DFT results

* VMoB₄ in Pmmm, point defect Nb_V, 1 in 4: GGA-PBE density of states within about 0.4 eV of the Fermi level 0.448 states/eV per atom
* LiGaCl₄ in C2/m, 2D sheet, 1 layer: PET-OMAD-S+D3(BJ) (machine-learned potential) cleavage energy 0.27 J/m²
* TaTiMo10 in I4/mmm: PW91 density of states within about 0.4 eV of the Fermi level 0.593 states/eV per atom, energy of mixing from TiMo5 and TaMo5 in the P4/mmm structure -5.389 meV/atom
* PtPBr in P3m1, neutral point defect V_P, 27-atom cell, from the pure elements: r²SCAN (remark: doubtful: it includes the strain energy of another functional's geometry) defect formation energy 2.20 eV
* wurtzite HgS in P6₃mc: HSE calculated band gap 0.39 eV [lab value: HgS (red HgS, P3121): band gap = 2.1 eV]
* HfVSi₂Ge₂ in F222: GGA-PBEsol lattice constant a 4.894 Å, lattice constant b 8.439 Å, lattice constant c 8.709 Å, density 7.958 g/cm³, mean distance to the nearest neighbour 2.581 Å, mean distance from V to its 10 nearest neighbours 2.735 Å
* Hf2SSe3 in Pm: r2SCAN+D3(BJ) hole mass (harmonic mean over directions) 0.293 m_e
* ZrTaC₂ in P4/mmm: PET-OMAD-S (machine-learned potential) energy of formation -0.85 eV per atom
* Ba₅Sn₃ in Fmmm, point defect In_Sn (8-fold site), 1 in 12: GGA-PBEsol lattice constant a 12.52 Å, lattice constant b 12.54 Å, lattice constant c 17.05 Å, mean distance from the doped site to its 8 nearest neighbours 3.755 Å, change in volume per atom 0.592 %
* AlInO3 in R3c: GGA-PBE energy of formation -2.23 eV per atom
* MgS(101̄0) surface in P6₃mc, 6.9 Å film: PET-OMat-S (machine-learned potential) surface energy 0.58 J/m²
* beta-tin-type InSb, under -0.8% of biaxial strain in the (001) plane: GGA-PBEsol lattice constant a 5.763 Å, lattice constant c 3.178 Å
* TaWMo in I4mm: r²SCAN lattice constant a 3.193 Å, lattice constant c 9.646 Å
* La2Co3 in Cmce, (110) surface, 4.3 Å film: r²SCAN (remark: doubtful: it includes the strain energy of another functional's geometry) surface energy 0.61 J/m²
* Cd₂SnO₄ in Pbam, neutral point defect V_O (4-fold site), 28-atom cell, from the pure elements: MACE-MPA-0 (machine-learned potential) defect formation energy 3.90 eV
* BaSrSi₄ in P2/m: MS2 density of states within about 0.4 eV of the Fermi level 0.233 states/eV per atom